Simulation summary

Sr$_{16}$Ge$_3$As$_2$Te$_7$ (P1) | r2SCAN+rVV10 | density 4.75 g/cm³ | energy above competing phases 27 meV/atom | cohesive energy 3.84 eV/atom
In$_5$Zr$_5$Nb$_4$N$_6$ (P3m1) | DFT (r2SCAN) | density 7.91 g/cm³ | energy above competing phases 102 meV/atom | cohesive energy 5.83 eV/atom | states at Fermi level 0.33 per eV per atom